Th2BaRaO6 (space group #31) | hybrid DFT (HSE06) | magnetization M 0.0 μB per atom
CuSeS (space group #198) | r²SCAN+rVV10 | magnetization M 0.0 μB per atom
URu2Rh (space group P4/mmm) | DFT (r2SCAN) | magnetization M 0.0 μB per atom
MoNbSe2I2 (space group #44) | r²SCAN+rVV10 | magnetization M 0.0 μB per atom